RPBE ΔSCF on r2SCAN+rVV10 geometries gives a surface Mo atom (bonded to O and 10 Mo, and to O of the adsorbate; 1.1 Å below the adsorbate-free surface's top heavy atom) beside intact adsorbed MeSO3H on (110) surface of molybdenum with a 2×1 superstructure of oxygen in threefold hollows at half-monolayer coverage (θ = 0.89 nm⁻²) (remark: its lab check passed, but had no case like this; at best metastable, as a reacted form is lower) a binding energy of the Mo 3d5/2 photoemission line (zero at the Fermi level, calibrated using one measured line) of 228.15 eV and a ΔE_B(Mo 3d5/2) relative to the substrate line of 0.25 eV.